First-principles data

- Al₀.₈₃Sc₀.₁₇N (wurtzite), Gd content 16.7% of cation sites, zero stress, single Al₃₂Sc₈Gd₈N₄₈ SQS, monodomain state: DFT-HSE06 (remark: the same calculation in r2SCAN+rVV10 missed its lab check) d33 15.9 pm/V, d31 -6.4 pm/V, d15 -4.0 pm/V, effective piezoelectric coefficient d33,f of a clamped film along c 9.04 pm/V
- V_N near the Si₃N₄/Al₀.₂₅Ga₀.₇₅N interface on the polar faces of Al₀.₂₅Ga₀.₇₅N, 4.0 Å deep in a-Si₃N₄ on N-face Al₀.₂₅Ga₀.₇₅N (0001̄), interface 2, 3 Si neighbours: DFT-HSE06 (remark: one site in one model; the defect moves or rebonds away from this site; this method missed its lab check; includes rebonding) offset ΔQ of the potential energy minima in the configuration coordinate diagram, +1/-1 5.8 amu^½ Å
- amorphous phase of In-Ga-Zn-O with 2:1:1 cation stoichiometry, In atom (bonded to 5 O at 2.05 to 2.40 Å), defect-free quenched configuration #7: LAK on r2SCAN geometries (remark: such values missed their lab check, which had only other elements; a learned potential made the glass) ¹¹⁵In C_Q -237 MHz
- an isolated pair of neutral Mo and Cs atoms, lowest electronic state found, relative to the separate atoms: scalar-relativistic Hartree-Fock (remark: not checked against measurements) pair potential V(r) at r = 2.4 Å 2.986 eV, pair potential V(r) at r = 2.6 Å 1.887 eV, pair potential V(r) at r = 2.8 Å 1.210 eV, pair potential V(r) at r = 3 Å 0.766 eV
- zinc-blende SiGe (space group #216), yttrium substituting for silicon, ordered alloy, lowest-energy configuration for each charge state: DD-r2SCAN (remark: not checked against measurements) relaxation volume of the defect with charge -1, electron chemical potential at the VBM 13.6 Å³, relaxation volume in charge state -1 with the Fermi level at the conduction band minimum 16.2 Å³, formation energy shift per percent of tensile biaxial (001) strain, q = -1, at E_F = E_V -95 meV/%, lowest slope of formation energy vs. tensile strain among defect orientations, uniaxial stress along [110], charge -1, Fermi level at the valence band maximum -61 meV/%, formation energy change per unit tensile strain under [110] uniaxial stress, highest value over orientations, q = -1, E_F at the valence band maximum -31 meV/%
- amorphous InGaZnO4 of low density (5.53 g/cm³), Zn atom (bonded to 4 O; 2.76 Å from the defect) at interstitial H (charge -1; as a hydroxyl; nearest metals Ga at 2.6 Å, Ga at 2.7 Å, Zn at 2.8 Å, In at 2.9 Å and In at 3.0 Å): LAK on r2SCAN geometries (remark: such values missed their lab check; a learned potential made the glass; metals trap two of the electrons, and in HSE06 such forms are almost never as stable as charge +1; includes a lasting rearrangement of the glass) ⁶⁷Zn quadrupolar coupling constant C_Q -25.1 MHz
- GaSb, oxygen interstitial: DFT-HSE06 d_NN(O–Ga) at q = 0 1.82 Å
- process RuOCl₃(g) + e⁻ → RuCl₃(g) + O⁺(g) + 2e⁻: r2SCAN-D4//ωB97X-D3(BJ) (remark: not checked against measurements) thermochemical onset at 0 K 18.19 eV
- amorphous phase of In-Ga-Zn-O with 1:1:4 cation stoichiometry, 12 O atoms (those within 4 Å of the defect) at an O vacancy (charge +2; the missing O was bonded to 1 In and 3 Zn; nearest metals Zn at 2.4 Å, Zn at 2.4 Å, Zn at 2.4 Å, In at 2.6 Å and Zn at 3.1 Å): DFT-r2SCAN (remark: not checked against measurements; a learned potential made the glass; includes a lasting rearrangement of the glass; without the cell's charged background, about 0.2 eV higher per unit of positive charge) average O 1s XPS binding-energy shift (initial-state approximation, referenced to the same atoms without the defect) 0.28 eV
- OH/H-terminated Si(100)-(2×1) (one of each per dimer, all OH on the same side of the dimer row), reaction O-H* + MoO2Cl2 → O-MoOCl2(OH)*, 1.18 nm² surface unit cell: optB88-vdW//r2SCAN+rVV10 (remark: r2SCAN+rVV10 missed its lab check on barriers; a higher saddle may lie on the way; an unconfirmed saddle) activation energy E_a referenced to the adsorbed state 1.07 eV, ΔE‡ relative to the separated reactants 0.09 eV
- the gas-phase reaction Sn(iPr)(NMe2)3 + H2O → Sn(iPr)(NMe2)2(OH) + HNMe2: transition-state theory on ωB97M(2)//PBE0-D3(BJ) (remark: not checked against measurements; the reactants first form a complex; the barrier from the reactants' complex may be much higher) base-10 logarithm of the per-molecule reaction rate in s⁻¹ at 200 °C and p(co-reactant) = 100 Pa 1.5, base-10 logarithm of the per-molecule reaction rate in s⁻¹ at 300 °C and p(co-reactant) = 100 Pa 1.7, base-10 logarithm of the per-molecule reaction rate in s⁻¹ at 400 °C and p(co-reactant) = 100 Pa 1.9
- reaction Ir(CH2CHCHCH2)(Cp)* + O* → Ir(CH2CHCCH2)(Cp)* + OH* on Ir(111): r2SCAN+rVV10//rev-vdW-DF2 (remark: the same calculation in rev-vdW-DF2 missed its lab check; a lower path, on which other bonds change too, may exist; no saddle was found on the path) barrier along the proposed path, relative to the separately adsorbed reactants 0.53 eV
- gas-phase reaction Co(acnac)3 → Co(acnac)2 + acnac, acnac: 4-methylamino-3-penten-2-onato: PBE0-D3(BJ) r(Co-N), leaving ligand, reactant geometry 1.941 Å, r(Co-O), leaving ligand, reactant geometry 1.892 Å, total Mayer-Wiberg bond order to the leaving ligand 0.81, QTAIM charge of the leaving ligand in the reactant -0.48 e, vertical electronic dissociation energy (unrelaxed fragments) 329 kJ/mol
- Mo (space group Im-3m), Cl migration by the interstitial mechanism: PBEsol + harmonic transition-state theory on rescaled r2SCAN geometries and vibrations (remark: not checked against measurements; most of the impurity would be trapped at vacancies, so a measured diffusivity would be lower) log₁₀[D(100 °C)/(m² s⁻¹)] -8.7, log₁₀[D(400 °C)/(m² s⁻¹)] -8.0, log₁₀[D(800 °C)/(m² s⁻¹)] -7.7, activation energy for diffusion from the Arrhenius slope at 400 °C 0.11 eV, log₁₀ of the diffusivity prefactor in m²/s at 400 °C -7.2
- non-crystalline HfO₂ with 6.7 surface OH groups per square nanometer, reaction GeH4 → GeH3* + H* (with the H going to the surface's O), 1.19 nm² surface unit cell: r2SCAN+rVV10 (remark: one patch of a glass that a learned potential made; other bonds change too) d_TS(H–O) of the bond formed in the reaction 1.24 Å, d_TS(Ge–Hf) of the bond formed in the reaction 3.25 Å, Ge–H separation at the saddle point for the bond that breaks 1.86 Å, lower bound on the imaginary frequency of the transition state 866 1/cm
- HfZrO4 (space group Pc), interstitial H, an ordered alloy, in its lowest form at each charge: DFT-HSE06 (remark: not checked against measurements) min eig(P_ij), elastic dipole tensor, q = +1, E_F − E_VBM = 0 (positive for expansion) -1.8 eV, P_2 (principal elastic dipole components ordered P_1 ≤ P_2 ≤ P_3, positive = expansive), q = +1, E_F = E_VBM 3.3 eV, largest principal value of the elastic dipole tensor in charge state +1 with the Fermi level at the VBM (positive for lattice expansion) 5.5 eV
- bare β-Si₃N₄ (0001) surface, surface Si atom (bonded to 3 N, and to Br of the adsorbate; 0.3 Å below the adsorbate-free surface's top heavy atom) beside intact adsorbed HBr, surface concentration Γ = 0.67 nm⁻²: r2SCAN on r2SCAN+rVV10 geometries (remark: the surface is metastable, as it has a lower form; at best metastable, as a reacted form is lower) Si Bader charge (ground state) 2.93 e, Bader atomic charge q(Si) in the core-hole final state, hole charge counted 2.67 e
- a-GaZnO (Ga:Zn = 1:1), Zn atom (bonded to 3 O; 3.61 Å from the defect) at interstitial H (charge +1; as a hydroxyl; nearest metals Ga at 2.3 Å, Zn at 2.3 Å, Ga at 2.4 Å, Ga at 2.6 Å and Zn at 2.8 Å): HSE06 on r2SCAN geometries (remark: such values missed their lab check; a learned potential made the glass) ⁶⁷Zn quadrupolar coupling constant C_Q 43.8 MHz
- O vacancy in amorphous In–Ga–Zn–O with a cation ratio In:Ga:Zn of 1:3:6, structure 4, 154 atoms per cell: HSE06 (relaxed in HSE06) + transition-state theory with r2SCAN prefactors (remark: a learned potential made the glass; not checked against measurements; corrected for the glass's own relaxation) E_a of defect diffusion in charge state +2, 100–400 °C 1.15 eV, log10 of the diffusion pre-exponential factor D_0 in cm²/s, charge state +2, 100 to 400 °C -1.1
- Al/F co-substituted polar orthorhombic Hf₀.₅Zr₀.₅O₂, Al at 3.12% of the cation sublattice and F at 1.56% of the anion sublattice, stress-free cell, one SQS of composition Zr₁₆Hf₁₅AlO₆₃F, uniform +P to -P reversal, polar ↔ spacer layers: r2SCAN+rVV10 (remark: not checked against measurements; another path to the same state is lower) barrier height for polarization switching 85.2 meV per formula unit
- N(CH₃)₂/Al₃Sc(111), Al/Sc-terminated surface, 1.16 nm² surface supercell: rev-vdW-DF2 work function Φ at 0.9 nm⁻² 4.00 eV, average net Bader charge on each adsorbate at 0.9 nm^-2 -0.85 e, work function Φ at 1.7 nm⁻² 3.70 eV, average net Bader charge on each adsorbate at 1.7 nm^-2 -0.87 e, work function Φ at 2.6 nm⁻² 3.44 eV, average net Bader charge on each adsorbate at 2.6 nm^-2 -0.88 e
- gas-phase reaction Co(Me-amd)2 → Co(Me-amd)(CH3) + CH3NCNCH3, Me-amd: N,N'-dimethylacetamidinate: ωB97M-V//PBE0-D3(BJ) (remark: this method missed its lab check on main-group barriers; a ground state's spin is unsure; a bond opens before this saddle, over an unknown barrier) activation enthalpy ΔH‡ at 298 K, one step 238.7 kJ/mol
- an isolated pair of neutral Cr and Os atoms, lowest electronic state found, head-on collision, by centre-of-mass energy: scalar-relativistic CCSD(T) (remark: not checked against measurements) distance of closest approach at 300 eV 0.844 Å, distance of closest approach at 1000 eV 0.636 Å, distance of closest approach at 3000 eV 0.4586 Å
- amorphous SiO2 with 4.1 OH per nm², reaction [C2H3O2]* + MoF6 → F* + [C2H3O2]MoF5 at a full inhibitor layer of acetic acid (bound by AcOH + OH* → C2H3O2* + H2O; 3.4 per nm²), 1.45 nm² cell: r2SCAN+rVV10 (remark: an unconfirmed saddle; one patch of a glass that a learned potential made; the slab has a lower form) q_B(reacting Si, TS) from Bader charge analysis 3.36 e, q_B(reacting O, TS) from Bader charge analysis -1.16 e, q_B(reacting Mo, TS) from Bader charge analysis 3.15 e, q_B(reacting F, TS) from Bader charge analysis -0.80 e